| crystal | space group | system | theory | remark | result |
|---|---|---|---|---|---|
| Al(CH3O)(CH3)(a) → Al(CH3)(a) + CH3O(a) at the Al-terminated Al3Ta(110) surface | - | - | RPBE//rev-vdW-DF2 | this method puts whole depositions too far uphill | ΔEr (each adsorbed species calculated separately) 0.61 eV |
| underdense amorphous InGaZnO4 of density 5.53 g/cm³ | - | O atom (bonded to 3 In and 1 Zn; 2.66 Å from the defect) at an O vacancy (charge 0; the missing O was bonded to 3 In; nearest metals In at 1.8 Å, In at 2.3 Å, In at 2.3 Å, Ga at 3.6 Å and Zn at 3.6 Å) | LAK on r2SCAN geometries | such values missed their lab check; a learned potential made the glass | C_Q (e²qQ/h) of ¹⁷O 1.86 MHz |
| pristine CoSi2(111) terminated by a complete Si–Co–Si triple layer | - | C atom (in C8H21N2Si; bonded to 3 H and C; one of 4 alike) of reacted SiH2(NEt2)2 (split into C8H21N2Si (on Co and Si) and H (on Co)), surface coverage 0.91 nm⁻² | r2SCAN ΔSCF on r2SCAN+rVV10 geometries | not checked against measurements; other products may be lower | initial-state part of the C 1s shift (relative to C bonded to 3 H and C in gaseous SiH2(NEt2)2, after adding the adsorbate-free surface's work function) 1.91 eV |
| cyclo[CH(CH2CH3)CH2CH2CH2CH2CH2]_ads → cyclo[C(CH2CH3)CH2CH2CH2CH2CH2]_ads + H_ads at the molybdenum (110) surface | - | - | RPBE//rev-vdW-DF2 | not checked against measurements | ΔEr (each adsorbed species calculated separately) 0.34 eV |
| amorphous In-Ga-Zn-O (In:Ga:Zn = 5:1:6) | - | In atom (bonded to 5 O; 3.85 Å from the defect) at interstitial H (charge -1; as a hydroxyl; nearest metals Zn at 2.1 Å, In at 2.4 Å, Zn at 2.5 Å, Zn at 2.6 Å and Zn at 2.9 Å) | LAK on r2SCAN geometries | such values missed their lab check, which had only other elements; a learned potential made the glass; the structure isn't a minimum in HSE06; it may ionize in a larger cell; metals trap two of the electrons, and in HSE06 such forms are almost never as stable as charge +1; includes a lasting rearrangement of the glass | ¹¹⁵In NQCC (C_Q) 106 MHz |
| the reaction Ta(NH)F5* → Ta(HF)NF4* on N-terminated ε-TaN(10-11) | - | - | harmonic transition-state theory on RPBE//rev-vdW-DF2 | a lower path, on which other bonds change too, may exist; the barrier may be far too high, as the path may not begin at the reactant's lowest pose; only an estimate, as no saddle converged | log10(kf/s⁻¹) at 200 °C -4.1; log10(kf/s⁻¹) at 300 °C -1.0; log10(kf/s⁻¹) at 400 °C 1.3; log10 of the reverse rate coefficient in s⁻¹ at 300 °C 4.7 |
| parallel bilayer InSe with AbbA BccB stacking | - | anion sites in capitals, lowest plane first, at a biaxial strain of +2% | rev-vdW-DF2 with spin-orbit coupling | not checked against measurements | computed band gap 0.64 eV |
| zinc-blende Ge0.5Si0.5 | - | Sn at the Ge position, ordered model, charge q = 0, n_def = 1×10²⁰ cm⁻³ | r2SCAN + T-matrix and Boltzmann transport | this method missed its lab check; the real, disordered material conducts heat much less well | lattice thermal conductivity reduction at 300 K 44 %; additional thermal resistivity at 300 K 6.2 m K/kW |
| α-cristobalite SiO2(101) with 4.9 single silanols per nm² | - | band of the O-H stretch of hydrogen-bonded OH bonded to Si (one mode per cell) at the reacting site after the step O-HfCl3* + NH3 → O-HfCl2(NH2)* + HCl (earlier: HfCl4 binds at O-H and loses Cl as HCl), 1.6 nm² cell | r2SCAN+rVV10 | such values missed their lab check in r2SCAN+rVV10; the product may have lower forms; rough for a hydrogen-bonded group | Morse estimate of the anharmonic vibrational wave number 2789 cm^-1 |
| transition-state structure for O diffusing into NiSi(111) (Ni/Si termination) | - | axes b < a < c, 1.3 O atoms/nm², between its most stable site on the surface and that up to 2.15 Å deep | rev-vdW-DF2 | the saddle leads to a state with a displaced host atom | height of O relative to the top atomic plane of the clean surface -2.26 Å; r(O–nearest Si) 1.74 Å; r(O–nearest Ni) 1.97 Å; Bader charge on O -1.55 e |
| reaction Co(Me-amd)* + O* → Co(CH3NC(CH3)NCH2)* + OH* on Co(0001) | - | Me-amd: N,N'-dimethylacetamidinate | optB88-vdW//rev-vdW-DF2 | this method puts whole depositions too far uphill | ΔEr (each adsorbed species calculated separately) 0.08 eV |
| gas-phase dissociation Ta(O)Me → TaMe + O | - | - | B2GP-PLYP-D3(BJ)//ωB97X-D3(BJ) | not checked against measurements | bond dissociation energy at 0 K 8.13 eV |
| diamond cubic Si | - | Ni at a substitutional site, spin magnetic moments of 1 and 0 μB in charge states +1 and 0, respectively | DD-r2SCAN | the spin is unsure; a lower electronic state was found; such values missed their lab check | vertical emission energy for radiative capture of an electron by the defect in charge state +1 0.84 eV; E_opt (vertical), electron photoionization to the conduction band from charge 0 1.10 eV; optical ionization energy (vertical) for hole detrapping from charge +1 0.31 eV |
| Al0.67Sc0.33N in the flat-layer P6_3/mmc-type hexagonal structure (planarity imposed), 16.7% of cation sites occupied by Ga | - | on a wurtzite-phase (0001) template at -1% epitaxial strain, single quasirandom Al24Sc16Ga8N48 supercell | HSE06 on r2SCAN+rVV10 geometries | this method missed its lab check | computed band gap (counting any defect levels) 2.77 eV |
| non-crystalline HfO2 with 6.7 surface OH groups per square nanometer | - | reaction O-H* + Ru(tmm)(CO)3 → O-Ru(CO)3(tmm·H)* (Ru(tmm)(CO)3 = tricarbonyl(trimethylenemethane)ruthenium) at a full inhibitor layer of acetylacetone (enol) (bound by Hacac + OH* → C5H7O2* + H2O; 3.3 per nm²), less one molecule per cell,, 1.19 nm² supercell, gas pressure 10 Pa | transition-state theory on HSE06-D3(BJ)//r2SCAN+rVV10 | not checked against measurements; a higher saddle may lie on the way; an unconfirmed saddle; one patch of a glass that a learned potential made; with estimated vibrations | log10 k_fwd (k_fwd in s⁻¹, adsorbed reactant) at 250 °C -7.3 |
| reaction 6 Al(CH3)3(g) + 1/2 [ScCl3]2(g) → Al3Sc(s) + 3 AlCl(g) + 18 CH3(g) | - | - | ωB97M-V with measured sublimation enthalpies and rev-vdW-DF2's formation energy of the solid | this method missed its lab check | reaction enthalpy at 298 K 35.99 eV |
| 4H-SiC | - | C-on-Si antisite next to F at the C position, 4H polytype, charge +3, on the Si site with 4 C at 1.88 to 1.89 Å and the C site with 4 Si at 1.88 to 1.90 Å, atom: Si with 3 C at 1.82 to 1.83 Å and 1 F at 1.95 Å, 2.0 Å from the defect | PBEsol ΔSCF on r2SCAN geometries | such values missed their lab check; the frozen core may make Si's shifts 10 to 20% too large | silicon 2p core-electron binding energy minus its value at the same site in the defect-free lattice 2.07 eV; Si 2p BE shift referenced to the mean over Si sites in the pristine host 2.05 eV |
| monoclinic ZrO2, space group P21/c, doped with neodymium (6.25% of cation sites) and containing 1.56% compensating oxygen vacancies | - | in-plane lattice fixed to the polar phase's (001) plane at +2% biaxial strain, most stable orientation of this phase, one Zr30Nd2O63 special quasirandom structure | r2SCAN+rVV10 | not checked against measurements | min(apc, bpc, cpc) 5.182 Å; bpc (apc ≤ bpc ≤ cpc) 5.185 Å; largest pseudocubic lattice parameter 5.401 Å |
| fully strained (unrelaxed in-plane) epitaxial Pt layer on Al(110) | - | - | r2SCAN+rVV10 | this method missed its lab check on wetting; the first layer mixes with or tears the substrate; a form with a torn or sheared substrate is lower | energy per atom to add ML 3, referenced to strain-free bulk metal 0.04 eV; energy to add 2 monolayers together from the unstrained bulk metal, per cell with one atom in each -1.14 eV |
| BaPtCd2 | Cmcm | r2SCAN cell and atomic positions, with b > c > a | LAK + Boltzmann transport with a constant mean free path | the same calculation in r2SCAN missed its lab check; so anisotropic that a polycrystal's value can lie far from the mean | Hall carrier density at 295 K from the absolute value of the average Hall coefficient 4.20 ×10²² cm⁻³; Hall mobility at 295 K divided by the mean free path in nm 0.756 cm²/(V s) |
| zinc-blende InP | F-43m | vacancy of P next to interstitial H, charge +2, atom: In with 3 P at 2.50 to 2.51 Å, 3.0 Å from the defect | r2SCAN ΔSCF | such values missed their lab check, which had only other elements; one k-point can split like atoms by about 0.3 eV | In 3d core-level shift (CLS) referenced to the ideal bulk crystal 1.04 eV; initial-state In 3d binding-energy shift with respect to the pristine crystal 1.06 eV; screening contribution to the In 3d binding-energy shift with respect to the pristine crystal -0.02 eV |
| dissociation of IrOBr3 into IrOBr2 and Br in the gas phase | - | - | B2GP-PLYP-D3(BJ)//ωB97X-D3(BJ) | not checked against measurements | bond dissociation energy at 0 K 1.93 eV |
| the reaction Rh(C2H4)2(acac)* → Rh(CH3C(O)CHC(CH2)O)(C2H4)2* + H* on Rh(111) precovered with 23.5 B per nm² | - | 1.57 nm² cell, acac: acetylacetonate | harmonic transition-state theory on r2SCAN+rVV10//rev-vdW-DF2 | the same calculation in rev-vdW-DF2 missed its lab check on clean surfaces' barriers; the layer has a lower arrangement that the search missed; the search may have missed a lower arrangement of the layer; the slab's lower magnetic state isn't used | common logarithm of the reaction probability per molecule striking the surface from the gas at 300 °C -0.1 |
| amorphous In-Ga-Zn-O (In:Ga:Zn = 1:2:1) | - | H atom (of a hydroxyl; nearest O at 0.967 and 2.31 Å; its O has In at 2.12 Å (which has 6 O), In at 2.31 Å (6 O)) at interstitial H (charge +1; as a hydroxyl; nearest metals In at 2.7 Å, Ga at 2.9 Å, In at 2.9 Å, Ga at 3.2 Å and Ga at 3.3 Å) | HSE06 on r2SCAN geometries | such values missed their lab check, which had only other elements; a learned potential made the glass; includes a lasting rearrangement of the glass | ²H NMR quadrupolar coupling parameter C_Q 0.300 MHz; ηQ 0.02 |
| gas-phase silylation Mo(CH2CHCH2)Cp(CO)2 + SiH4 → Mo(SiH3)Cp(CO)2 + CH3CHCH2 | - | - | r2SCAN-D4//ωB97X-D3(BJ) | not checked against measurements | molar reaction enthalpy ΔrH at T = 298 K 47.1 kJ/mol |
| a single Ru adatom at a B step (with a triangular microfacet), with Ti in every third site of its edge, of Ru(0001) | - | - | transition-state theory on RPBE with PBEsol's prefactor | the same calculation in r2SCAN+rVV10 missed its lab check on barriers; the adatom is metastable, as it's lower once it enters or rearranges the surface; functionals disagree on its spin; the added element's arrangement is assumed | edge-diffusion jump rate per path along the base of the step at 25 °C 8300 s⁻¹; edge-diffusion jump rate per path along the base of the step at 100 °C 380000 s⁻¹; edge-diffusion jump rate per path along the base of the step at 250 °C 3e+07 s⁻¹; edge-diffusion jump rate per path along the base of the step at 400 °C 3.3e+08 s⁻¹ |
| gas-phase dissociation GaCl(NMe2) → Ga(NMe2) + Cl | - | - | CCSD(T)//ωB97X-D3(BJ) | not checked against measurements | bond dissociation energy at 0 K 2.43 eV |
| Al7BN8 | Cm | Sb at the Al position, chemically ordered alloy, 4b site, 4 N neighbors, mean bond length 1.90 Å | r2SCAN with HSE06 band edges | a charge may not be stable; such peaks were too low in GaN | peak emission energy Eem for hole capture at charge +1 (if radiative) 1.56 eV |
| (001) twin interface in monoclinic ZrO2 | - | - | r2SCAN | not checked against measurements; may depend on the cell's size | GBE (grain boundary energy) 0.434 J m⁻²; excess volume per unit area 0.12 Å |
| clean C54-TiSi2(001) surface | - | reaction Ru(chd)(CO)3 → C9H7O3Ru* + H* (by C-H scission; Ru(chd)(CO)3 = tricarbonyl(1,3-cyclohexadiene)ruthenium), slab cell with a surface area of 1.57 nm² | rev-vdW-DF2//r2SCAN+rVV10 | r2SCAN+rVV10 missed its lab check on barriers; includes a rearrangement of the surface; the adsorbed molecule has a nearly broken bond; the slab has a lower form | surface reaction barrier starting from the adsorbed state 0.90 eV |
| gas-phase dissociative ionization e⁻ + MoF5(NHtBu) → MoF5⁺ + NHtBu + 2 e⁻ | - | - | PBE0-D3(BJ)//ωB97X-D3(BJ) | not checked against measurements | thermodynamic threshold energy at 0 K 12.16 eV |
| gas-phase conversion of Al(CH3)2Cl to Al(NH2NH)(CH3)Cl via protonolysis by N2H4 with release of CH4 | - | - | PW6B95-D3(BJ)//ωB97X-D3(BJ) | the same calculation in ωB97M-V missed its lab check on activation energies | activation enthalpy at 298 K relative to the separated reactants on the singlet surface 15.4 kJ/mol |